Task: estimate the DFT-r2SCAN result for Ta2AlLuO8 [P2].
Answer: mean distance from Lu to its 8 nearest neighbours 2.439 Å and mean distance from Al to its 8 nearest neighbours 2.272 Å

Q: What does DFT-r2SCAN give for Cu2Lu2O5 [C2/m]?
A: The mean distance from Lu to its 8 nearest neighbours is 2.382 Å.

Task: estimate the DFT-r2SCAN result for W6LuLa3O24 [P1].
Answer: mean distance from Lu to its 8 nearest neighbours 2.367 Å